When the gas-phase reaction GeMe3(NH2) → GeMe2(NH2) + Me is calculated with a collision-limit estimate on ωB97M-V//PBE0-D3(BJ) (remark: not checked against measurements), the log10 of an upper bound on the high-pressure rate constant in s⁻¹ at 200 °C is -17.6, the log10 of an upper bound on the high-pressure rate constant in s⁻¹ at 300 °C is -11.4 and the log10 of an upper bound on the high-pressure rate constant in s⁻¹ at 400 °C is -7.0.
We ran a collision-limit estimate on CCSD(T)//PBE0-D3(BJ) on the gas-phase reaction Sr(EtCp)2 → Sr(EtCp) + EtCp (remark: not checked against measurements) and found that its log10 of an upper bound on the high-pressure rate constant in s⁻¹ at 200 °C is -21.7, its log10 of an upper bound on the high-pressure rate constant in s⁻¹ at 300 °C is -14.4 and its log10 of an upper bound on the high-pressure rate constant in s⁻¹ at 400 °C is -9.2.
When the gas-phase reaction [ZnMeI]2 → 2 ZnMeI is calculated with a collision-limit estimate on CCSD(T)//PBE0-D3(BJ) (remark: not checked against measurements), the log10 of an upper bound on the high-pressure rate constant in s⁻¹ at 200 °C is 10.1, the log10 of an upper bound on the high-pressure rate constant in s⁻¹ at 300 °C is 11.2 and the log10 of an upper bound on the high-pressure rate constant in s⁻¹ at 400 °C is 12.0.
When the gas-phase reaction [GeEt2]2 → 2 GeEt2 is calculated with a collision-limit estimate on CCSD(T)//PBE0-D3(BJ) (remark: not checked against measurements), the log10 of an upper bound on the high-pressure rate constant in s⁻¹ at 200 °C is 0.9, the log10 of an upper bound on the high-pressure rate constant in s⁻¹ at 300 °C is 4.2 and the log10 of an upper bound on the high-pressure rate constant in s⁻¹ at 400 °C is 6.5.
When the gas-phase reaction SeBr2 → SeBr + Br is calculated with a collision-limit estimate on CCSD(T)//PBE0-D3(BJ) (remark: not checked against measurements), the log10 of an upper bound on the high-pressure rate constant in s⁻¹ at 200 °C is -5.2, the log10 of an upper bound on the high-pressure rate constant in s⁻¹ at 300 °C is -1.6 and the log10 of an upper bound on the high-pressure rate constant in s⁻¹ at 400 °C is 1.0.
When the gas-phase reaction SiH2(NMe3) → SiH2 + NMe3 is calculated with a collision-limit estimate on CCSD(T)//PBE0-D3(BJ) (remark: not checked against measurements), the log10 of an upper bound on the high-pressure rate constant in s⁻¹ at 200 °C is 2.6, the log10 of an upper bound on the high-pressure rate constant in s⁻¹ at 300 °C is 5.2 and the log10 of an upper bound on the high-pressure rate constant in s⁻¹ at 400 °C is 7.0.
When the gas-phase reaction ZnH → Zn + H is calculated with a collision-limit estimate on r2SCAN-D4//PBE0-D3(BJ) (remark: not checked against measurements), the log10 of an upper bound on the high-pressure rate constant in s⁻¹ at 200 °C is 2.2, the log10 of an upper bound on the high-pressure rate constant in s⁻¹ at 300 °C is 4.3 and the log10 of an upper bound on the high-pressure rate constant in s⁻¹ at 400 °C is 5.8.
We ran a collision-limit estimate on r2SCAN-D4//PBE0-D3(BJ) on the gas-phase reaction BCl2(acac) → BCl2 + acac (acac: acetylacetonato) (remark: not checked against measurements) and found that its log10 of an upper bound on the high-pressure rate constant in s⁻¹ at 200 °C is -37.9, its log10 of an upper bound on the high-pressure rate constant in s⁻¹ at 300 °C is -27.6 and its log10 of an upper bound on the high-pressure rate constant in s⁻¹ at 400 °C is -20.4.
We ran a collision-limit estimate on ωB97M(2)//PBE0-D3(BJ) on the gas-phase reaction BH2(iPr) → BH2 + iPr (remark: not checked against measurements) and found that its log10 of an upper bound on the high-pressure rate constant in s⁻¹ at 200 °C is -26.9, its log10 of an upper bound on the high-pressure rate constant in s⁻¹ at 300 °C is -18.9 and its log10 of an upper bound on the high-pressure rate constant in s⁻¹ at 400 °C is -13.3.
When the gas-phase reaction SiH2(NMe2)2 → SiH(NMe2)2 + H is calculated with a collision-limit estimate on ωB97M-V//PBE0-D3(BJ) (remark: not checked against measurements), the log10 of an upper bound on the high-pressure rate constant in s⁻¹ at 200 °C is -25.9, the log10 of an upper bound on the high-pressure rate constant in s⁻¹ at 300 °C is -18.4 and the log10 of an upper bound on the high-pressure rate constant in s⁻¹ at 400 °C is -13.1.
We ran a collision-limit estimate on PBE0-D3(BJ) on the gas-phase reaction PtI3 → PtI2 + I (remark: not checked against measurements; spin-orbit coupling is treated only roughly) and found that its log10 of an upper bound on the high-pressure rate constant in s⁻¹ at 200 °C is -0.1, its log10 of an upper bound on the high-pressure rate constant in s⁻¹ at 300 °C is 2.5 and its log10 of an upper bound on the high-pressure rate constant in s⁻¹ at 400 °C is 4.3.
When the gas-phase reaction ZnMeBr → ZnBr + Me is calculated with a collision-limit estimate on ωB97M(2)//PBE0-D3(BJ) (remark: not checked against measurements), the log10 of an upper bound on the high-pressure rate constant in s⁻¹ at 200 °C is -16.9, the log10 of an upper bound on the high-pressure rate constant in s⁻¹ at 300 °C is -10.8 and the log10 of an upper bound on the high-pressure rate constant in s⁻¹ at 400 °C is -6.5.
We ran a collision-limit estimate on r2SCAN-D4//PBE0-D3(BJ) on the gas-phase reaction ZrH(NMe2)3 → ZrH(NMe2)2 + NMe2 (remark: not checked against measurements) and found that its log10 of an upper bound on the high-pressure rate constant in s⁻¹ at 200 °C is -19.4, its log10 of an upper bound on the high-pressure rate constant in s⁻¹ at 300 °C is -12.6 and its log10 of an upper bound on the high-pressure rate constant in s⁻¹ at 400 °C is -7.8.
When the gas-phase reaction Co(C5Me5)2 → Co(C5Me5) + C5Me5 is calculated with a collision-limit estimate on ωB97M(2)//PBE0-D3(BJ) (remark: not checked against measurements; far from the other functionals; a ground state's spin is unsure), the log10 of an upper bound on the high-pressure rate constant in s⁻¹ at 200 °C is -33.8, the log10 of an upper bound on the high-pressure rate constant in s⁻¹ at 300 °C is -24.2 and the log10 of an upper bound on the high-pressure rate constant in s⁻¹ at 400 °C is -17.5.
When the gas-phase reaction TaCl4(NSi2H6) → TaCl4 + NSi2H6 (NSi2H6: disilylamido) is calculated with a collision-limit estimate on r2SCAN-D4//PBE0-D3(BJ) (remark: not checked against measurements), the log10 of an upper bound on the high-pressure rate constant in s⁻¹ at 200 °C is -18.7, the log10 of an upper bound on the high-pressure rate constant in s⁻¹ at 300 °C is -12.0 and the log10 of an upper bound on the high-pressure rate constant in s⁻¹ at 400 °C is -7.3.
We ran a collision-limit estimate on ωB97M(2)//PBE0-D3(BJ) on the gas-phase reaction IrCp(C2H4)(CO) → IrCp(C2H4) + CO (remark: not checked against measurements) and found that its log10 of an upper bound on the high-pressure rate constant in s⁻¹ at 200 °C is -10.2, its log10 of an upper bound on the high-pressure rate constant in s⁻¹ at 300 °C is -5.3 and its log10 of an upper bound on the high-pressure rate constant in s⁻¹ at 400 °C is -1.8.
When the gas-phase reaction TeH(iBu) → TeH + iBu is calculated with a collision-limit estimate on CCSD(T)//PBE0-D3(BJ) (remark: not checked against measurements; spin-orbit coupling is treated only roughly), the log10 of an upper bound on the high-pressure rate constant in s⁻¹ at 200 °C is -6.2, the log10 of an upper bound on the high-pressure rate constant in s⁻¹ at 300 °C is -2.0 and the log10 of an upper bound on the high-pressure rate constant in s⁻¹ at 400 °C is 1.0.
When the gas-phase reaction MnCp(CO)2(OH2) → MnCp(CO)(OH2) + CO is calculated with a collision-limit estimate on ωB97M(2)//PBE0-D3(BJ) (remark: not checked against measurements; far from the other functionals; a ground state's spin is unsure), the log10 of an upper bound on the high-pressure rate constant in s⁻¹ at 200 °C is -15.7, the log10 of an upper bound on the high-pressure rate constant in s⁻¹ at 300 °C is -9.2 and the log10 of an upper bound on the high-pressure rate constant in s⁻¹ at 400 °C is -4.7.
We ran a collision-limit estimate on r2SCAN-D4//PBE0-D3(BJ) on the gas-phase reaction MoF5(OMe) → MoF5 + OMe (remark: not checked against measurements) and found that its log10 of an upper bound on the high-pressure rate constant in s⁻¹ at 200 °C is -12.4, its log10 of an upper bound on the high-pressure rate constant in s⁻¹ at 300 °C is -6.9 and its log10 of an upper bound on the high-pressure rate constant in s⁻¹ at 400 °C is -3.0.
We ran a collision-limit estimate on r2SCAN-D4//PBE0-D3(BJ) on the gas-phase reaction InBr2 → InBr + Br (remark: not checked against measurements) and found that its log10 of an upper bound on the high-pressure rate constant in s⁻¹ at 200 °C is -2.8, its log10 of an upper bound on the high-pressure rate constant in s⁻¹ at 300 °C is 0.4 and its log10 of an upper bound on the high-pressure rate constant in s⁻¹ at 400 °C is 2.5.
We ran a collision-limit estimate on ωB97M-V//PBE0-D3(BJ) on the gas-phase reaction RhCp(CO)(py) → RhCp(CO) + pyridine (py: pyridine) (remark: not checked against measurements; a ground state's spin is unsure) and found that its log10 of an upper bound on the high-pressure rate constant in s⁻¹ at 200 °C is 3.2, its log10 of an upper bound on the high-pressure rate constant in s⁻¹ at 300 °C is 5.9 and its log10 of an upper bound on the high-pressure rate constant in s⁻¹ at 400 °C is 7.8.
We ran a collision-limit estimate on ωB97M-V//PBE0-D3(BJ) on the gas-phase reaction AlH3(py) → AlH3 + pyridine (py: pyridine) (remark: not checked against measurements) and found that its log10 of an upper bound on the high-pressure rate constant in s⁻¹ at 200 °C is 2.8, its log10 of an upper bound on the high-pressure rate constant in s⁻¹ at 300 °C is 5.2 and its log10 of an upper bound on the high-pressure rate constant in s⁻¹ at 400 °C is 6.8.
We ran a collision-limit estimate on PBE0-D3(BJ) on the gas-phase reaction ZrMeCl3 → ZrCl3 + Me (remark: not checked against measurements) and found that its log10 of an upper bound on the high-pressure rate constant in s⁻¹ at 200 °C is -14.2, its log10 of an upper bound on the high-pressure rate constant in s⁻¹ at 300 °C is -8.6 and its log10 of an upper bound on the high-pressure rate constant in s⁻¹ at 400 °C is -4.8.
We ran a collision-limit estimate on PBE0-D3(BJ) on the gas-phase reaction Ta(NEt)Me3 → Ta(NEt)Me2 + Me (remark: not checked against measurements) and found that its log10 of an upper bound on the high-pressure rate constant in s⁻¹ at 200 °C is -18.8, its log10 of an upper bound on the high-pressure rate constant in s⁻¹ at 300 °C is -12.4 and its log10 of an upper bound on the high-pressure rate constant in s⁻¹ at 400 °C is -7.9.
When the gas-phase reaction HfCp2(OMe)2 → HfCp2(OMe) + OMe is calculated with a collision-limit estimate on PBE0-D3(BJ) (remark: not checked against measurements), the log10 of an upper bound on the high-pressure rate constant in s⁻¹ at 200 °C is -24.3, the log10 of an upper bound on the high-pressure rate constant in s⁻¹ at 300 °C is -16.7 and the log10 of an upper bound on the high-pressure rate constant in s⁻¹ at 400 °C is -11.4.
We ran a collision-limit estimate on ωB97M(2)//PBE0-D3(BJ) on the gas-phase reaction Cr(CO)5(NH3) → Cr(CO)5 + NH3 (remark: not checked against measurements) and found that its log10 of an upper bound on the high-pressure rate constant in s⁻¹ at 200 °C is 3.1, its log10 of an upper bound on the high-pressure rate constant in s⁻¹ at 300 °C is 5.6 and its log10 of an upper bound on the high-pressure rate constant in s⁻¹ at 400 °C is 7.4.
We ran a collision-limit estimate on ωB97M-V//PBE0-D3(BJ) on the gas-phase reaction Hf(MeCp)(OEt)3 → Hf(MeCp)(OEt)2 + OEt (remark: not checked against measurements) and found that its log10 of an upper bound on the high-pressure rate constant in s⁻¹ at 200 °C is -31.1, its log10 of an upper bound on the high-pressure rate constant in s⁻¹ at 300 °C is -22.1 and its log10 of an upper bound on the high-pressure rate constant in s⁻¹ at 400 °C is -15.8.
When the gas-phase reaction PCl2(SMe) → PCl2 + SMe is calculated with a collision-limit estimate on PBE0-D3(BJ) (remark: not checked against measurements), the log10 of an upper bound on the high-pressure rate constant in s⁻¹ at 200 °C is -9.3, the log10 of an upper bound on the high-pressure rate constant in s⁻¹ at 300 °C is -4.5 and the log10 of an upper bound on the high-pressure rate constant in s⁻¹ at 400 °C is -1.0.
We ran a collision-limit estimate on PBE0-D3(BJ) on the gas-phase reaction Li(OEt) → Li + OEt (remark: not checked against measurements) and found that its log10 of an upper bound on the high-pressure rate constant in s⁻¹ at 200 °C is -21.4, its log10 of an upper bound on the high-pressure rate constant in s⁻¹ at 300 °C is -14.7 and its log10 of an upper bound on the high-pressure rate constant in s⁻¹ at 400 °C is -10.0.
When the gas-phase reaction MoCl3(NMe2)2 → MoCl2(NMe2)2 + Cl is calculated with a collision-limit estimate on ωB97M-V//PBE0-D3(BJ) (remark: not checked against measurements; a ground state's spin is unsure), the log10 of an upper bound on the high-pressure rate constant in s⁻¹ at 200 °C is -12.7, the log10 of an upper bound on the high-pressure rate constant in s⁻¹ at 300 °C is -7.7 and the log10 of an upper bound on the high-pressure rate constant in s⁻¹ at 400 °C is -4.2.
When the gas-phase reaction Ni(CO)2 → Ni(CO) + CO is calculated with a collision-limit estimate on r2SCAN-D4//PBE0-D3(BJ) (remark: not checked against measurements), the log10 of an upper bound on the high-pressure rate constant in s⁻¹ at 200 °C is -7.7, the log10 of an upper bound on the high-pressure rate constant in s⁻¹ at 300 °C is -3.4 and the log10 of an upper bound on the high-pressure rate constant in s⁻¹ at 400 °C is -0.5.
When the gas-phase reaction Ta(NEt)(OEt)3 → Ta(NEt)(OEt)2 + OEt is calculated with a collision-limit estimate on ωB97M-V//PBE0-D3(BJ) (remark: not checked against measurements), the log10 of an upper bound on the high-pressure rate constant in s⁻¹ at 200 °C is -30.6, the log10 of an upper bound on the high-pressure rate constant in s⁻¹ at 300 °C is -21.6 and the log10 of an upper bound on the high-pressure rate constant in s⁻¹ at 400 °C is -15.3.